We ran r²SCAN+rVV10//rev-vdW-DF2 on the reaction MoBr4(g) + N2H4(g) → Mo(s) + N2(g) + 4 HBr(g) (remark: this method missed its lab check, putting depositions too far uphill) and found that its electronic contribution to the reaction energy is 1.16 eV, its reaction Gibbs energy at 200 °C with all gaseous species at partial pressures of 1 bar is -1.15 eV, its reaction Gibbs energy at 300 °C with all gaseous species at partial pressures of 1 bar is -1.53 eV and its reaction Gibbs energy at 400 °C with all gaseous species at partial pressures of 1 bar is -1.90 eV.
When the reaction 1/2 [IrCl3]2(g) + 3/4 Si2H6(g) → Ir(s) + 3/2 SiCl2(g) + 9/4 H2(g) is calculated with rev-vdW-DF2 (remark: this method missed its lab check, putting depositions too far uphill), the electronic contribution to the reaction energy is -2.29 eV, the reaction Gibbs energy at 200 °C with all gaseous species at partial pressures of 1 bar is -3.97 eV, the reaction Gibbs energy at 300 °C with all gaseous species at partial pressures of 1 bar is -4.28 eV and the reaction Gibbs energy at 400 °C with all gaseous species at partial pressures of 1 bar is -4.60 eV.
We ran rev-vdW-DF2 on RhH(PF3)4(g) + 1/3 Si3H8(g) → RhSi(s) + 4 PF3(g) + 11/6 H2(g) (remark: this method missed its lab check, putting depositions too far uphill) and found that its electronic contribution to the reaction energy is 0.04 eV, its reaction Gibbs energy at 200 °C with all gaseous species at partial pressures of 1 bar is -3.25 eV, its reaction Gibbs energy at 300 °C with all gaseous species at partial pressures of 1 bar is -3.87 eV and its reaction Gibbs energy at 400 °C with all gaseous species at partial pressures of 1 bar is -4.48 eV.
When the reaction 5/2 RuSi(s) + Ru(CO)5(g) → 5/2 SiO2(s) + 7/2 Ru(s) + 5 C(s) is calculated with rev-vdW-DF2 (remark: this method missed its lab check, putting depositions too far uphill), the electronic contribution to the reaction energy is -12.07 eV, the reaction Gibbs energy at 200 °C with all gaseous species at partial pressures of 1 bar is -10.03 eV, the reaction Gibbs energy at 300 °C with all gaseous species at partial pressures of 1 bar is -9.64 eV and the reaction Gibbs energy at 400 °C with all gaseous species at partial pressures of 1 bar is -9.24 eV.
We ran optB88-vdW//rev-vdW-DF2 on the reaction Ru(dmpd)2(g) + 7 N2H4(g) → Ru(s) + 14 HCN(g) + 18 H2(g) (dmpd: 2,4-dimethylpentadienyl) (remark: this method missed its lab check, putting depositions too far uphill) and found that its electronic contribution to the reaction energy is 16.23 eV, its reaction Gibbs energy at 200 °C with all gaseous species at partial pressures of 1 bar is -4.66 eV, its reaction Gibbs energy at 300 °C with all gaseous species at partial pressures of 1 bar is -8.01 eV and its reaction Gibbs energy at 400 °C with all gaseous species at partial pressures of 1 bar is -11.41 eV.
We ran r²SCAN+rVV10//rev-vdW-DF2 on the reaction ScCp2Cl(g) + 4 Al(CH3)3(g) → Al3Sc(s) + AlCl(g) + 22/5 CpH(g) + 49/5 H2(g) (remark: this method missed its lab check, putting depositions too far uphill) and found that its electronic contribution to the reaction energy is 10.99 eV, its reaction Gibbs energy at 200 °C with all gaseous species at partial pressures of 1 bar is 4.82 eV, its reaction Gibbs energy at 300 °C with all gaseous species at partial pressures of 1 bar is 3.87 eV and its reaction Gibbs energy at 400 °C with all gaseous species at partial pressures of 1 bar is 2.91 eV.
We ran RPBE//rev-vdW-DF2 on the reaction Co(Me-amd)2(g) + 2 SiH3N(CH3)2(g) → CoSi2(s) + HMe-amd(g) + CH3NCNCH3(g) + 2 HN(CH3)2(g) + 1/2 C2H4(g) + 2 H2(g) (HMe-amd: N,N'-dimethylacetamidine, Me-amd: N,N'-dimethylacetamidinate) (remark: this method missed its lab check, putting depositions too far uphill) and found that its electronic contribution to the reaction energy is -1.13 eV, its reaction Gibbs energy at 200 °C with all gaseous species at partial pressures of 1 bar is -3.17 eV, its reaction Gibbs energy at 300 °C with all gaseous species at partial pressures of 1 bar is -3.59 eV and its reaction Gibbs energy at 400 °C with all gaseous species at partial pressures of 1 bar is -4.00 eV.
We ran rev-vdW-DF2 on the reaction 2 RuCp2(g) + 3 SiH2I2(g) → Ru2Si3(s) + 10 C2H2(g) + 3 H2(g) + 3 I2(g) (remark: this method missed its lab check, putting depositions too far uphill) and found that its electronic contribution to the reaction energy is 21.56 eV, its reaction Gibbs energy at 200 °C with all gaseous species at partial pressures of 1 bar is 12.45 eV, its reaction Gibbs energy at 300 °C with all gaseous species at partial pressures of 1 bar is 10.76 eV and its reaction Gibbs energy at 400 °C with all gaseous species at partial pressures of 1 bar is 9.06 eV.
We ran r²SCAN+rVV10//rev-vdW-DF2 on the reaction Ni(tmeda)Cl2(g) + 5/6 Si3H8(g) → NiSi2(s) + tmeda(g) + 1/2 SiCl4(g) + 10/3 H2(g) (tmeda: tetramethylethylenediamine) (remark: this method missed its lab check, putting depositions too far uphill) and found that its electronic contribution to the reaction energy is -1.84 eV, its reaction Gibbs energy at 200 °C with all gaseous species at partial pressures of 1 bar is -3.65 eV, its reaction Gibbs energy at 300 °C with all gaseous species at partial pressures of 1 bar is -3.97 eV and its reaction Gibbs energy at 400 °C with all gaseous species at partial pressures of 1 bar is -4.30 eV.
When the reaction 1/2 [RhCl(PF3)2]2(g) + 1/6 (CH3)2NNH2(g) → Rh(s) + 2 PF3(g) + 1/3 HCN(g) + HCl(g) is calculated with rev-vdW-DF2 (remark: this method missed its lab check, putting depositions too far uphill), the electronic contribution to the reaction energy is 1.56 eV, the reaction Gibbs energy at 200 °C with all gaseous species at partial pressures of 1 bar is -0.69 eV, the reaction Gibbs energy at 300 °C with all gaseous species at partial pressures of 1 bar is -1.10 eV and the reaction Gibbs energy at 400 °C with all gaseous species at partial pressures of 1 bar is -1.50 eV.
When the reaction TiBr4(g) + SiCl4(g) + 4 H2(g) → TiSi(s) + 4 HBr(g) + 4 HCl(g) is calculated with optB88-vdW//rev-vdW-DF2 (remark: this method missed its lab check, putting depositions too far uphill), the electronic contribution to the reaction energy is 6.83 eV, the reaction Gibbs energy at 200 °C with all gaseous species at partial pressures of 1 bar is 5.30 eV, the reaction Gibbs energy at 300 °C with all gaseous species at partial pressures of 1 bar is 4.99 eV and the reaction Gibbs energy at 400 °C with all gaseous species at partial pressures of 1 bar is 4.69 eV.
When the reaction Ti(N(CH3)2)2Cl2(g) + 7 AlH3(N(CH3)3)(g) → Al3Ti(s) + 2 AlH2(N(CH3)2)(g) + 2 AlH2Cl(g) + 7 N(CH3)3(g) + 13/2 H2(g) is calculated with rev-vdW-DF2 (remark: this method missed its lab check, putting depositions too far uphill), the electronic contribution to the reaction energy is 2.86 eV, the reaction Gibbs energy at 200 °C with all gaseous species at partial pressures of 1 bar is -3.46 eV, the reaction Gibbs energy at 300 °C with all gaseous species at partial pressures of 1 bar is -4.66 eV and the reaction Gibbs energy at 400 °C with all gaseous species at partial pressures of 1 bar is -5.85 eV.
When the reaction Cu(dmap)2(g) + 2 Al(CH3CH(CH2)CH3)3(g) → CuAl2(s) + Hdmap(g) + CH3N(CH3)CH2C(CH3)O(g) + 6 CH3C(CH2)CH3(g) + 3 H2(g) (Hdmap: 1-dimethylamino-2-propanol, dmap: 1-dimethylamino-2-propoxide) is calculated with r²SCAN+rVV10//rev-vdW-DF2 (remark: this method missed its lab check, putting depositions too far uphill), the electronic contribution to the reaction energy is 3.86 eV, the reaction Gibbs energy at 200 °C with all gaseous species at partial pressures of 1 bar is -3.02 eV, the reaction Gibbs energy at 300 °C with all gaseous species at partial pressures of 1 bar is -4.26 eV and the reaction Gibbs energy at 400 °C with all gaseous species at partial pressures of 1 bar is -5.50 eV.
We ran r²SCAN+rVV10//rev-vdW-DF2 on the reaction Al3Ti(s) + Ti(CH3)Cl3(g) → TiAl2(s) + TiC(s) + 1/2 [AlCl3]2(g) + 3/2 H2(g) (remark: this method missed its lab check, putting depositions too far uphill) and found that its electronic contribution to the reaction energy is -1.25 eV, its reaction Gibbs energy at 200 °C with all gaseous species at partial pressures of 1 bar is -1.80 eV, its reaction Gibbs energy at 300 °C with all gaseous species at partial pressures of 1 bar is -1.87 eV and its reaction Gibbs energy at 400 °C with all gaseous species at partial pressures of 1 bar is -1.94 eV.
We ran rev-vdW-DF2 on the reaction Ni(dmap)2(g) + 1/3 Si3H8(g) → NiSi(s) + 2 CH3N(CH3)CH2C(CH3)O(g) + 7/3 H2(g) (dmap: 1-dimethylamino-2-propoxide) (remark: this method missed its lab check, putting depositions too far uphill) and found that its electronic contribution to the reaction energy is -0.24 eV, its reaction Gibbs energy at 200 °C with all gaseous species at partial pressures of 1 bar is -2.96 eV, its reaction Gibbs energy at 300 °C with all gaseous species at partial pressures of 1 bar is -3.44 eV and its reaction Gibbs energy at 400 °C with all gaseous species at partial pressures of 1 bar is -3.93 eV.
When the reaction Ru(Me-amd)2(CO)2(g) + SiCl4(g) → RuSi(s) + 2 CH3NCCH2(g) + 1/4 C2H4(g) + 3/2 HCN(g) + 2 CO(g) + 4 HCl(g) + 1/2 NH3(g) (Me-amd: N,N'-dimethylacetamidinate) is calculated with RPBE//rev-vdW-DF2 (remark: this method missed its lab check, putting depositions too far uphill), the electronic contribution to the reaction energy is 7.88 eV, the reaction Gibbs energy at 200 °C with all gaseous species at partial pressures of 1 bar is 1.10 eV, the reaction Gibbs energy at 300 °C with all gaseous species at partial pressures of 1 bar is -0.13 eV and the reaction Gibbs energy at 400 °C with all gaseous species at partial pressures of 1 bar is -1.36 eV.
We ran rev-vdW-DF2 on the reaction WOF4(g) + 5/3 Si3H8(g) → WSi2(s) + 2 SiF2(g) + SiO(g) + 20/3 H2(g) (remark: this method missed its lab check, putting depositions too far uphill) and found that its electronic contribution to the reaction energy is -0.42 eV, its reaction Gibbs energy at 200 °C with all gaseous species at partial pressures of 1 bar is -4.63 eV, its reaction Gibbs energy at 300 °C with all gaseous species at partial pressures of 1 bar is -5.42 eV and its reaction Gibbs energy at 400 °C with all gaseous species at partial pressures of 1 bar is -6.21 eV.
When the reaction Pt(PF3)4(g) → Pt(s) + 4 PF3(g) is calculated with optB88-vdW//rev-vdW-DF2 (remark: this method missed its lab check, putting depositions too far uphill), the electronic contribution to the reaction energy is 1.62 eV, the reaction Gibbs energy at 200 °C with all gaseous species at partial pressures of 1 bar is -0.92 eV, the reaction Gibbs energy at 300 °C with all gaseous species at partial pressures of 1 bar is -1.39 eV and the reaction Gibbs energy at 400 °C with all gaseous species at partial pressures of 1 bar is -1.86 eV.
We ran optB88-vdW//rev-vdW-DF2 on the reaction 3 Ir(acac)(CO)2(g) + 5 SiH3CH3(g) → Ir3Si5(s) + 3 CH3C(O)CHCCH2(g) + C2H4(g) + 9 CO(g) + 29/2 H2(g) (acac: acetylacetonate) (remark: this method missed its lab check, putting depositions too far uphill) and found that its electronic contribution to the reaction energy is 13.12 eV, its reaction Gibbs energy at 200 °C with all gaseous species at partial pressures of 1 bar is -1.45 eV, its reaction Gibbs energy at 300 °C with all gaseous species at partial pressures of 1 bar is -3.99 eV and its reaction Gibbs energy at 400 °C with all gaseous species at partial pressures of 1 bar is -6.55 eV.
When the reaction TiI4(gas) + 4 SiH2Cl2(gas) ⟶ TiSi2(solid) + 2 SiI2(gas) + 8 HCl(gas) is calculated with r²SCAN+rVV10//rev-vdW-DF2 (remark: this method missed its lab check, putting depositions too far uphill), the electronic contribution to the reaction energy is 9.75 eV, the reaction Gibbs energy at 200 °C with all gaseous species at partial pressures of 1 bar is 6.42 eV, the reaction Gibbs energy at 300 °C with all gaseous species at partial pressures of 1 bar is 5.77 eV and the reaction Gibbs energy at 400 °C with all gaseous species at partial pressures of 1 bar is 5.12 eV.
We ran RPBE//rev-vdW-DF2 on the reaction PtF6(g) + 5/4 Si2H6(g) → PtSi(s) + 3/2 SiF4(g) + 15/4 H2(g) (remark: this method missed its lab check, putting depositions too far uphill) and found that its electronic contribution to the reaction energy is -16.96 eV, its reaction Gibbs energy at 200 °C with all gaseous species at partial pressures of 1 bar is -18.43 eV, its reaction Gibbs energy at 300 °C with all gaseous species at partial pressures of 1 bar is -18.71 eV and its reaction Gibbs energy at 400 °C with all gaseous species at partial pressures of 1 bar is -19.00 eV.
We ran optB88-vdW//rev-vdW-DF2 on the reaction 1/2 CoSi(s) + SiH2Cl2(g) → 1/2 CoSi2(s) + 1/2 SiCl4(g) + H2(g) (remark: not checked against measurements) and found that its electronic contribution to the reaction energy is -0.14 eV, its reaction Gibbs energy at 200 °C with all gaseous species at partial pressures of 1 bar is -0.33 eV, its reaction Gibbs energy at 300 °C with all gaseous species at partial pressures of 1 bar is -0.36 eV and its reaction Gibbs energy at 400 °C with all gaseous species at partial pressures of 1 bar is -0.39 eV.
We ran optB88-vdW//rev-vdW-DF2 on the reaction 10/3 RuAl(s) + Ru(CO)5(g) → 5/3 Al2O3(s) + 13/3 Ru(s) + 5 C(s) (remark: this method missed its lab check, putting depositions too far uphill) and found that its electronic contribution to the reaction energy is -16.55 eV, its reaction Gibbs energy at 200 °C with all gaseous species at partial pressures of 1 bar is -14.39 eV, its reaction Gibbs energy at 300 °C with all gaseous species at partial pressures of 1 bar is -13.96 eV and its reaction Gibbs energy at 400 °C with all gaseous species at partial pressures of 1 bar is -13.52 eV.
When the reaction 2 TiSi(s) + SiH2Cl2(g) → 3/2 TiSi2(s) + 1/2 TiCl4(g) + H2(g) is calculated with optB88-vdW//rev-vdW-DF2 (remark: this method missed its lab check, putting depositions too far uphill), the electronic contribution to the reaction energy is -0.25 eV, the reaction Gibbs energy at 200 °C with all gaseous species at partial pressures of 1 bar is -0.52 eV, the reaction Gibbs energy at 300 °C with all gaseous species at partial pressures of 1 bar is -0.57 eV and the reaction Gibbs energy at 400 °C with all gaseous species at partial pressures of 1 bar is -0.62 eV.